First-principles data

| formula | space group | functional | remark | result |
|---|---|---|---|---|
| monoclinic In<sub>5</sub>GaS<sub>6</sub> | P2<sub>1</sub>/m | DFT (r2SCAN) | - | nearest neighbours (In–S) 2.50 Å; nearest neighbours (Ga–S) 2.80 Å |
| orthorhombic Co<sub>2</sub>NiPt<sub>6</sub> | Fmmm | DFT (r2SCAN) | - | formation energy -0.1 eV/atom |
| trigonal BaYIO<sub>6</sub> | P312 | DFT (r2SCAN) | - | r2SCAN gap without the coupling 3.03 eV |
| tetragonal SrLa<sub>5</sub>Se<sub>8</sub> | I-4 | r2SCAN+rVV10 | - | mean Bader charge (Sr) 1.48 e; mean Bader charge (La) 1.77 e; mean Bader charge (Se) -1.29 e |
| monoclinic NiRu<sub>2</sub>Ir<sub>3</sub> | C2/m | DFT (r2SCAN) | - | absorption of a small sphere in water (400 to 700 nm) 6.7 μm²/μm³; absorption of a small sphere in water (700 to 1350 nm) 1.6 μm²/μm³ |
| ZrTaFe | Amm2 | DFT (r2SCAN) | - | formation energy 0.0 eV/atom |
| YSc3C2Te2 | P3m1 | DFT (r2SCAN) | - | nearest neighbours (Sc–C) 2.42 Å; nearest neighbours (Y–C) 2.49 Å; nearest neighbours (Sc–Te) 2.94 Å |
| monoclinic Na<sub>2</sub>CdPuSe<sub>4</sub> | P2/m | r2SCAN+rVV10 | - | energy above hull 27 meV/atom; cohesive energy 3.57 eV/atom; density 6.03 g/cm³; formation energy with spin-orbit coupling -1.313 eV/atom |
| cubic ScZrRuZn | F-43m | DFT (r2SCAN) | - | absorption of a small sphere in water (400 to 700 nm) 14 μm²/μm³; absorption of a small sphere in water (700 to 1350 nm) 5.9 μm²/μm³ |
| cubic HfTcFeSb | F-43m | DFT (r2SCAN) | - | energy above hull 169 meV/atom; cohesive energy 5.15 eV/atom; density 12 g/cm³; formation energy with spin-orbit coupling -0.186 eV/atom |
| monoclinic MnVSe<sub>4</sub> | P2/m | r2SCAN+rVV10 | - | mean Bader charge (Mn) 1.12 e; mean Bader charge (V) 1.41 e; mean Bader charge (Se) -0.63 e |
| monoclinic BaNiGa | C2/m | r2SCAN+rVV10 | - | shear modulus 7.0 GPa; Young's modulus 18.8 GPa; Poisson ratio 0.35; density 5.55 g/cm³; hydrostatic bulk modulus 8.8 GPa; universal anisotropy index 12 |
| tetragonal HfAgGa<sub>2</sub> | P4/mmm | DFT (r2SCAN) | metallic, and in good metals electrons carry most of the heat | electronic thermal conductivity by Wiedemann Franz at 300 K 52 W/(m K); bulk over shear modulus 2.11; longitudinal sound speed 4.34 km/s; transverse sound speed 2.34 km/s; mean sound speed 2.61 km/s; Debye temperature 301 K; minimum lattice thermal conductivity 0.75 W/(m K) |
| AgBr3 | R-3m | r2SCAN+rVV10 | - | electron density of states mass 0.40 m_e; effective density of conduction states at 300 K 6.3e+18 per cm³; distance to the next conduction band 3.88 eV; hole mass 1.1 m_e; hole density of states mass 2.6 m_e; effective density of valence states at 300 K 1.1e+20 per cm³ |
| rhombohedral Ba<sub>6</sub>RhAg | R-3 | DFT (r2SCAN) | - | site moments (Rh) 0.06 μB; site moments (Ag) -0.04 μB |
| monoclinic La<sub>3</sub>Mg<sub>2</sub>In<sub>4</sub> | C2/m | DFT (r2SCAN) | - | states at the Fermi level per eV per atom of its element (La 5d) 0.94; states at the Fermi level per eV per atom of its element (La 4f) 0.070; states at the Fermi level per eV per atom of its element (In 5s) 0.011; states at the Fermi level per eV per atom of its element (In 5p) 0.37 |